First-principles data

With r²SCAN+rVV10, we obtain for LaYHfSe5 [P21/c, monoclinic] an average volume per atom of 23.8 Å³/atom.

Calculations on MgInSiN3 [P21, monoclinic] with r²SCAN yield a calculated bandgap energy of 2.08 eV.

Calculations on Ca5Sb3 [P63/mcm, hexagonal] with HSE yield a calculated bandgap energy of 0.00 eV.

With r²SCAN, we obtain for BaSrY2S5 [P4/mmm, tetragonal] an average volume per atom of 28.7 Å³/atom.

With r²SCAN, we obtain for SrCaAgF5 [P21/c, monoclinic] an average volume per atom of 14.5 Å³/atom.

Calculations on Mn4Ni7Zn [P4mm, tetragonal] with r²SCAN yield an average volume per atom of 11.6 Å³/atom.

With r²SCAN+rVV10, we obtain for YScTe3 [P2/c, monoclinic] an average volume per atom of 32.1 Å³/atom.

With r²SCAN, we obtain for the (110) surface of Mg2SiO4 [I4/mmm] (remark: perhaps lowered by a distortion) an E_surf of 0.44 J/m^2.

With r²SCAN+U, we obtain for the (21-34) facet of La3MoO6 [R-3, rhombohedral] an E_surf of 1.00 J/m^2.

With r²SCAN+rVV10, we obtain for Ga3Bi5 [R3m, rhombohedral] a net magnetic moment μ of 0.00 μB/atom.

Calculations on RaAg2Au4 [P-1] with r²SCAN yield a formation energy of -0.34 eV atom⁻¹.

With r²SCAN+U+rVV10, we obtain for Fe12O15(OH)6·H2O [C2] a mass density of 4.22 g/cm^3 and a formation energy with respect to competing phases of 49 meV per atom.

Calculations on LiCu2AsO4 [I-42m, tetragonal] with r²SCAN+U+rVV10 yield a calculated bandgap energy of 0.68 eV.

With r²SCAN, we obtain for Mg2ZrCr [P21/m] an average volume per atom of 20.8 Å³/atom.

With r²SCAN, we obtain for U2IrZn3 [P63/mmc, hexagonal] an average volume per atom of 17.8 Å³/atom.

With PBEsol+DMFT at 600 K, paramagnetic, we obtain for La3NiAlS7 [P63, hexagonal] a maximum DMFT instantaneous local moment √⟨m_z²⟩ of 1.83 μ_B, a maximum single-axis long-lived local moment of the paramagnetic phase from DMFT of 1.75 μ_B and a DMFT band gap in the paramagnetic phase of 2.2 eV.

Calculations on Pd6Bi [R-3m, rhombohedral] with r²SCAN yield a net magnetic moment μ of 0.00 μB/atom.

With r²SCAN+U+rVV10, we obtain for Cs2MgV8Si16O46 [P1] a formation energy of -2.86 eV atom⁻¹.

With r²SCAN, we obtain for CaMnGeO5 [C2/c, monoclinic] an energy of the lowest non-altermagnetic order relative to the lowest altermagnetic order of -4.0 meV per magnetic atom.

With r²SCAN, we obtain for SrVO3F [P-62c, hexagonal] a calculated smallest direct gap of 3.56 eV.

Calculations on soddyite (U2SiO8·2H2O) with r²SCAN+rVV10 yield a net magnetic moment μ of 0.00 μB/atom.

Calculations on Cu3SnO4 [P1, triclinic] with r²SCAN+rVV10 yield a net magnetic moment μ of 0.00 μB/atom.

Calculations on CuSi3 [Cmmm, orthorhombic] with r²SCAN yield a mass density of 3.48 g/cm^3, a formation energy with respect to competing phases of 36 meV per atom, a cohesive energy (E_coh) of 4.46 eV atom⁻¹ and a density of states at the Fermi level of 0.09 per eV per atom.

Calculations on the (11-1) surface of Ba4Mn2TaSbO11F [Cm] with r²SCAN yield an E_surf of 0.90 J/m^2.

Calculations on Hf12Re3Ir49 [I4/mmm, tetragonal] with r²SCAN yield a bulk elastic modulus of 317 GPa.

Calculations on V2MnH6 [I4/mmm, tetragonal] with r²SCAN yield a maximum local magnetic moment of 3.37 μ_B, a magnetisation μ_0M of 0.00 T, an absolute spin polarisation at the Fermi level of 0.00 % and a magnetic energy difference ΔE = E_other − E_FM (lowest-energy other order) of -104 meV per magnetic atom.

With r²SCAN+DMFT at 600 K with a fixed double counting, paramagnetic, we obtain for Co3Si5 [R-3m, rhombohedral] (double counting: fixed, bands: r2scan, kelvin: 600) a gap in the paramagnetic DMFT spectral function of 0.0 eV and a DMFT quasiparticle mass enhancement m*/m_b of 1.11.

With r²SCAN+U, we obtain for LaCu3AlReTc2O12 [P-1] a bulk elastic modulus of 227 GPa.

With r²SCAN+rVV10, we obtain for AgHf2Se4 [P2/c] a net magnetic moment μ of 0.00 μB/atom.

With HSE, we obtain for Cs2CoO3 [Cmcm, orthorhombic] a maximum local magnetic moment of 2.96 μ_B, a magnetisation μ_0M of 0.00 T and a magnetic energy difference ΔE = E_other − E_FM (lowest-energy other order) of -234 meV per magnetic atom.

Calculations on FeGa2N3 [Cmc21, orthorhombic] with r²SCAN yield an energy of the lowest non-altermagnetic order relative to the lowest altermagnetic order of -3.5 meV per magnetic atom.

With r²SCAN+U, we obtain for Ni2InGaO5 [P21/c, monoclinic] an average volume per atom of 10.0 Å³/atom.